First-principles data

Pt$_2$Co$_3$Fe$_3$ (Pmm2, no. 25) by SOGGA → density of states N(E) averaged over approximately E$_F$ ± 0.2 eV 0.995 states/eV per atom, spin polarization near E$_F$ -45.53 %, maximum site-projected spin moment 2.579 Bohr magnetons
In3GaP2As2 (Amm2) by HSE → theoretical energy band gap 0.84 eV